At the PBEsol level, Nb4VMn5 (110) (#123) (8.5 Å thick) (remark: doubtful) shows a density of states within about 0.2 eV of the Fermi level of 0.892 states/eV per atom, a spin polarisation near the Fermi level of -17.10 % and a largest spin moment on one atom of 1.425 μB.

At the RS-DDH level, a neutral Cd-on-Mg antisite (site 3 of 3) in Mg3Cd2HgTe6 (P3m1) (48-atom cell) shows a calculated widest gap near the Fermi level of 1.432 eV and a calculated gap between filled and empty levels of 1.432 eV.

According to r2SCAN, ordered Rb1.5K0.5NaBi (#156) has a lattice constant a of 5.801 Å and a lattice constant c of 11.71 Å.

At the PBEsol level, Sc5Co4Ga (#123) shows a formation energy of -0.4 eV/atom.

According to PBEsol+DMFT, MnPdNi (P-6m2) has a largest lasting moment of a d shell in the paramagnet of 3.761 μB and a largest instantaneous moment of a d shell of 3.874 μB.

At the r2SCAN level, Ti4CSb2P (P-3m1) shows a density of states within about 0.4 eV of the Fermi level of 0.596 states/eV per atom.

According to PET-OMAD-S+D3(BJ) (machine-learned potential), ordered RhPSe0.5S0.5 (#4) has a transverse speed of sound in a polycrystal of 3.828 km/s and an elastic Debye temperature of 513.4 K.

At the PBEsol level, vanadium replacing Hf (next to 2 S and 4 Se) in a sheet of ordered Hf0.4Zr0.6S1.4Se0.6 (1 out of 4) (remark: doubtful: the cell isn't fully relaxed) shows a substitution energy of 2.6 eV.